DFT results

| Compound | System | Theory | Remark | Result |
|---|---|---|---|---|
| amorphous 46Al2O3·33.6SiO2·20.4SrO | - | DFT-r2SCAN | a learned potential made the glass | calculated electronic gap counting tail states 4.134 eV |
| a-Ge7As7Sb23Te63 | - | r2SCAN+rVV10 | a learned potential made the glass | density d 5.75 g cm⁻³ |
| a-Ge30Si15Se49.5S5.5 | - | r2SCAN+D3 | a learned potential made the glass | calculated band gap (tail states excluded) 1.852 eV |
| amorphous Hf59Si23Y18 oxide | - | r2SCAN+rVV10 | a learned potential made the glass; this method failed its lab check; its conductivities tend to be low | Allen–Feldman thermal conductivity κ_AF at T = 100 K 0.365 W/mK; Allen–Feldman thermal conductivity κ_AF at T = 150 K 0.501 W/mK; Allen–Feldman thermal conductivity κ_AF at T = 200 K 0.601 W/mK; Allen–Feldman thermal conductivity κ_AF at T = 250 K 0.674 W/mK; Allen–Feldman thermal conductivity κ_AF at T = 400 K 0.794 W/mK; Allen–Feldman thermal conductivity κ_AF at T = 500 K 0.832 W/mK |
| amorphous 47.1Ta2O5·52.9BaO | - | r2SCAN+rVV10 | a learned potential made the glass | isochoric specific heat capacity from harmonic phonons at 500 K 0.336 J/g·K; isochoric specific heat capacity from harmonic phonons at 600 K 0.346 J/g·K |
| a-C91H9 (at.%, ρ = 3.464 g/cm³) | - | r2SCAN+rVV10 | a learned potential made the glass; the glass is under strong stress | Cahill-Pohl minimum thermal conductivity at 300 K 1.8 W/mK; Cahill–Pohl κ_min in the high-temperature limit 7.2 W/mK; P-wave velocity V_P 17.4 km/s; shear wave velocity 11.0 km/s |
| a-Hf0.82Zr0.1La0.08O0.94N0.68 | - | r2SCAN+rVV10 | a learned potential made the glass | optical dielectric constant 5.79; static relative permittivity 25.4 |
| amorphous 66.3SiO2·28.4GeO2·5.3Na2O | - | r2SCAN+rVV10 | a learned potential made the glass | density d 2.75 g cm⁻³ |
| a-(In2O3)0.695(WO3)0.305 | - | r2SCAN+rVV10 | a learned potential made the glass; this method failed its lab check; its conductivities tend to be low | AF thermal conductivity at 300 K 0.727 W/mK; coefficient of thermal diffusivity at 300 K 0.299 mm²/s |
| Mo70Ni30 amorphous alloy | - | DFT-r2SCAN | a learned potential made the glass | volumetric mass density 9.833 g cm⁻³; average number of nearest neighbors per atom 12.607; mean nearest-neighbour bond distance 2.753 angstrom; ΔE_form 0.214 eV/atom |
| amorphous 41.4In2O3·43.8GeO2·14.8Ga2O3 | - | r2SCAN+rVV10 | a learned potential made the glass | optical dielectric constant 3.87; static relative permittivity 12.8 |
| amorphous 60In2O3·40SiO2 | - | r2SCAN+rVV10 | a learned potential made the glass; this method failed its lab check; its conductivities tend to be low | AF thermal conductivity at 300 K 0.661 W/mK; coefficient of thermal diffusivity at 300 K 0.282 mm²/s |
| a-Al0.62Si0.38O1.403N0.191 | - | r2SCAN+rVV10 | a learned potential made the glass | volumetric mass density 2.851 g cm⁻³; Young's modulus 123.484 GPa; average cation coordination number 4.304; mean nearest-neighbour bond distance 1.757 angstrom; ΔE_form -2.834 eV/atom |
| amorphous 44.9La2O3·24.6Al2O3·30.5SrO | - | r2SCAN+rVV10 | a learned potential made the glass; this method failed its lab check; its conductivities tend to be low | Allen–Feldman thermal conductivity κ_AF at T = 100 K 0.402 W/mK; Allen–Feldman thermal conductivity κ_AF at T = 150 K 0.530 W/mK; Allen–Feldman thermal conductivity κ_AF at T = 200 K 0.613 W/mK; Allen–Feldman thermal conductivity κ_AF at T = 250 K 0.667 W/mK; Allen–Feldman thermal conductivity κ_AF at T = 400 K 0.747 W/mK; Allen–Feldman thermal conductivity κ_AF at T = 500 K 0.771 W/mK |
| melt-quenched amorphous Al–Zr–Hf–O–N (23.6 at.% Al, 10.9 at.% Zr, 7.6 at.% Hf, 29 at.% O and 29 at.% N) | - | r2SCAN+rVV10 | a learned potential made the glass; this method failed its lab check; its conductivities tend to be low | Allen–Feldman thermal conductivity κ_AF at T = 600 K 1.14 W/mK |
| a-La18.18Si18.18O63.64 | K at an interstitial site (K(i)), site-averaged | DFT-r2SCAN | the same calculation in HSE06 failed its lab check; a learned potential made the glass | (0/1+) level relative to the valence band maximum 4.10 eV |